Calculated properties

| Compound | Symmetry | Case | Theory | Result |
|---|---|---|---|---|
| Fe3Pd5 | Pm | - | EAM (force field) | lowest zone-center optical phonon frequency (negative if imaginary) 66.61 cm⁻¹ |
| SnSc2Te4 | - | sheet | DFT (LDA) | lowest zone-center optical phonon frequency (negative if imaginary) 38.84 cm⁻¹ |
| ZrCdH3 | Cmcm | - | SevenNet-l3i5 (machine-learned potential) | lowest zone-center optical phonon frequency (negative if imaginary) 20.22 cm⁻¹ |
| In3Ga2AlN6 | P3m1 | - | DFT-r2SCAN | lowest zone-center optical phonon frequency (negative if imaginary) 52.79 cm⁻¹ |
| ZrNbSi2 | Pmmm | P = 2.5 GPa | DFT-PBE | lowest zone-center optical phonon frequency (negative if imaginary) 36.70 cm⁻¹ |
| HfMoN2 | P-6m2 | - | PET-MAD-S 1.6 (machine-learned potential) | lowest zone-center optical phonon frequency (negative if imaginary) 131.2 cm⁻¹ |
| TaSnSe4 | - | sheet | PET-MAD-S 1.6 (machine-learned potential) | lowest zone-center optical phonon frequency (negative if imaginary) -44.25 cm⁻¹ |
| TiMnO4 | Cmmm | - | SevenNet-0 (machine-learned potential) | lowest zone-center optical phonon frequency (negative if imaginary) 104.3 cm⁻¹ |
| Li3N | P6/mmm | -0.5% biaxial strain in the (0001) plane | PET-OMAD-S+D3(BJ) (machine-learned potential) | lowest zone-center optical phonon frequency (negative if imaginary) -117.6 cm⁻¹ |
| ordered Mg0.5Hg0.5Se | R3m | under biaxial strain of -1.6% in the (0001) plane | MACE-MPA-0 (machine-learned potential) | lowest zone-center optical phonon frequency (negative if imaginary) 35.11 cm⁻¹ |
| Zr2PbSi3 | C2/m | - | PET-OMat-S (machine-learned potential) | lowest zone-center optical phonon frequency (negative if imaginary) 63.28 cm⁻¹ |
| ordered In0.75Ga0.25As | Cm | - | PET-OMat-S (machine-learned potential) | lowest zone-center optical phonon frequency (negative if imaginary) 40.87 cm⁻¹ |
| ordered Si0.625Ge0.375 | P-43m | P = 0.5 GPa | DFT-PBEsol | lowest zone-center optical phonon frequency (negative if imaginary) 89.54 cm⁻¹ |
| Li2AgP | Cmcm | - | MACE-MPA-0 (machine-learned potential) | lowest zone-center optical phonon frequency (negative if imaginary) -46.48 cm⁻¹ |
| BiAs | R3m | - | DFT-PBEsol | lowest zone-center optical phonon frequency (negative if imaginary) 95.11 cm⁻¹ |
| BSb | - | sheet, +1% biaxial strain in its plane | DFT (LDA) | lowest zone-center optical phonon frequency (negative if imaginary) 134.0 cm⁻¹ |
| ordered Si0.5Sn0.5 | Fm-3m | under biaxial strain of -1.5% in the (001) plane | GFN1-xTB (tight binding) | lowest zone-center optical phonon frequency (negative if imaginary) 301.0 cm⁻¹ |
| 2H-AgCoO2 | P6_3/mmc | - | SevenNet-0 (machine-learned potential) | lowest zone-center optical phonon frequency (negative if imaginary) 37.13 cm⁻¹ |
| TlIn2P3 | I-4m2 | - | DFT-PBE | lowest zone-center optical phonon frequency (negative if imaginary) 46.85 cm⁻¹ |
| CaCdAsI | Pmm2 | - | PET-MAD-S 1.6 (machine-learned potential) | lowest zone-center optical phonon frequency (negative if imaginary) 29.85 cm⁻¹ |
| Li4AsH | I4_1/a | - | r2SCAN+D3(BJ)-ATM | lowest zone-center optical phonon frequency (negative if imaginary) 80.30 cm⁻¹; direction-averaged optical dielectric constant 6.146; direction-averaged n(0) 2.479 |
| YTaO4 | P4/nbm | - | DFT-PBEsol | lowest zone-center optical phonon frequency (negative if imaginary) 39.95 cm⁻¹ |
| LuPb2TaO6 | R3 | - | MACE-MPA-0 (machine-learned potential) | lowest zone-center optical phonon frequency (negative if imaginary) 54.42 cm⁻¹ |
| Sn | P6_3/mmc | - | GFN1-xTB (tight binding) | lowest zone-center optical phonon frequency (negative if imaginary) 24.29 cm⁻¹ |